Computed values

At the PBE level, a neutral H_i center in orthorhombic tantalum niobium oxide TaNbO5 [Pmm2] (28-atom cell) shows a largest shift of a host atom of 0.095 Å.
At the PBE level, a neutral Mg_La center (10-fold site) in hexagonal MgLa4OS6 [P63mc] (24-atom cell) shows a largest shift of a host atom of 0.311 Å.
At the PBE level, a neutral Mg_i center in antifluorite SnMg2 (24-atom cell) shows a largest shift of a host atom of 0.105 Å.
According to PBEsol, a neutral Ga_i center in monoclinic ordered GaSe0.25S0.75 [Pm] (32-atom cell) has a largest shift of a host atom of 0.822 Å.
At the r2SCAN level, a neutral H interstitial in Ti5SiN8 [I-4] (28-atom cell) shows a largest shift of a host atom of 0.121 Å.
At the PBEsol level, a neutral H_i center in rhombohedral lead cadmium telluride PbCdTe2 [R-3m] (28-atom cell) shows a largest shift of a host atom of 0.194 Å.
At the PBEsol level, a neutral H_i center in trigonal tantalum niobium nitride TaNbN [P3m1] (27-atom cell) shows a largest shift of a host atom of 0.044 Å.
According to PBE, a neutral O_i center in rock salt ZrN [Fm-3m] (32-atom cell) has a largest shift of a host atom of 0.292 Å.
According to PBEsol, a neutral H_i center in rhombohedral ordered GaAl0.5In0.5O3 [R3] (40-atom cell) has a largest shift of a host atom of 0.275 Å.
According to PBEsol, a neutral V_O center in tetragonal ordered Hf0.5Zr0.5O2 [I41/a] (24-atom cell) has a largest shift of a host atom of 0.166 Å.
According to rVV10, a neutral Sb_i center in monoclinic SbOBr3 [C2/m] (30-atom cell) has a largest shift of a host atom of 0.332 Å.
According to PBEsol, a neutral O_i center in hexagonal ordered Zr0.5Ti0.5N [P-6m2] (36-atom cell) has a largest shift of a host atom of 0.265 Å.
At the PBE level, a neutral H interstitial in HfTiO4 [P-421m] (24-atom cell) shows a largest shift of a host atom of 0.254 Å.
At the PBEsol level, a neutral Li_i center in M'-TaYO4 [P2/c] (24-atom cell) shows a largest shift of a host atom of 0.196 Å.
According to LDA, a neutral O vacancy (5-fold site) in SrRuO3 [Cmcm] (30-atom cell) has a largest shift of a host atom of 0.117 Å.
At the PBEsol level, a neutral N_i center in rock salt HfN (32-atom cell) shows a largest shift of a host atom of 0.309 Å.